compound; space group; system; functional; remark; result
Co3Ni3N2; P312, no. 149; SL with (m, n) = (2, 2); MACE-MPA-0 (machine-learned potential); -; volume per atom 10 A^3/atom
HfSi2C3; P63mc, no. 186; -; GGA-PBEsol; -; volume per atom 12 A^3/atom
AlPS2Se2; P-4, no. 81; -; PET-MAD-S 1.6+D3(BJ) (machine-learned potential); -; "isotropic shear modulus μ (Hill approximation) 10.05 GPa; Young's modulus (Voigt–Reuss–Hill average) 25.51 GPa; C11 64.32 GPa; C12 1.84 GPa; C13 11.02 GPa; C33 16.41 GPa"
lithium aluminum disulfide; P3m1, no. 156; -; SevenNet-l3i5 (machine-learned potential); -; volume per atom 20 A^3/atom
Ce2TeI2; -; sheet; PBE+D3(BJ); -; "unit cell dimension a 4.351 Å; mean NN distance 3.148 Å; vertical distance between the top and bottom atoms 7.670 Å"
orthorhombic silicon disulfide; -; -; PBE+D3(BJ); -; "orientationally averaged electronic relative permittivity εr,∞ 4.287; zero-frequency electronic refractive index (directional average) 2.071"
gallium(II) sulfide; -; nanosheet, bilayer, one layer rotated by 180°, S directly above Ga; PBE+D3(BJ); -; valence band maximum below the vacuum level 6.0 eV
platinum dioxide; -; nanosheet; GGA-PBE; doubtful: it includes the strain energy of another functional's geometry; ΔEf -0.5 eV per atom
BiSbSe2Te; -; nanosheet, bilayer, one layer rotated by 180°, Se directly above Sb; HSEsol; doubtful; valence band maximum below the vacuum level 5.6 eV
lead iodide; -; nanosheet, bilayer, 0° twist, I atop Pb; HSEsol; -; EA 3.8 eV
ordered In0.5Ga0.5Se; Pmn21, no. 31; -; GGA-PBEsol; -; ΔEf -0.5 eV per atom
MoSSe; -; nanosheet, parallel-stacked bilayer with S in the hollow position; PBE+D3(BJ); -; "unit cell dimension a 3.215 Å; mean NN distance 2.446 Å; vertical distance between the top and bottom atoms 9.457 Å; vertical separation of the two layer centers 6.215 Å"
SnGeSeS; Pm; 2 + 2 superlattice; rev-vdW-DF2; -; directional harmonic mean hole mass ⟨1/mh*⟩⁻¹ 0.371 mₑ
hafnium disulfide; -; nanosheet, parallel-stacked bilayer, S on top of S; PBE+D3(BJ); -; "unit cell dimension a 3.606 Å; mean NN distance 2.539 Å; vertical distance between the top and bottom atoms 9.234 Å; vertical separation of the two layer centers 6.326 Å"
MnCoAs2P2; P2, no. 3; SL with (m, n) = (2, 2); DFT-LDA; doubtful: it includes the strain energy of another functional's geometry; ΔEf -0.4 eV per atom
InGaPAs; Pmm2, no. 25; SL with (m, n) = (3, 3); GFN1-xTB (tight binding); -; incompressibility 65 GPa